r²SCAN+rVV10 gives a gain peak (mostly the symmetric Ge-H stretch of GeH3 bonded to Si) in the infrared difference spectrum (after less before, reacting groups only, field normal to the surface, 20 cm-1 line width) of the step Ge2H6(g) → GeH3* + GeH3* (at the two atoms of one dimer (bare Si and bare Si)) on otherwise H-passivated Si(001)-(2×1) surface (cell area 2.4 nm²) (remark: the product may have lower forms) a harmonic wavenumber of 2121 cm-1.

r²SCAN+rVV10 predicts that a gain peak (mostly the antisymmetric C-H stretch of CH3 bonded to C) in the infrared difference spectrum (after less before, reacting groups only, field normal to the surface, 20 cm-1 line width) of the step O-H* + Si(nPr)(OMe)3 → O-Si(nPr)(OMe)2* + MeOH on amorphous SiO₂ with 4.1 OH/nm² (cell area 1.5 nm²) (remark: such values missed their lab check in r2SCAN+rVV10; one small patch, and a learned potential made the glass; the product may have lower forms) has a harmonic wavenumber of 3091 cm-1.